Simulation summary

r2SCAN predicts that tetragonal AgCuHgHfS4 (I-4) has a theoretical density of 6.199 g/cc, an average nearest-neighbor distance of 2.379 angstrom, an a of 5.736 angstrom, a length of lattice vector c of 11.05 angstrom and a ⟨d⟩ from the Hf site to its 4 NNs of 2.402 angstrom.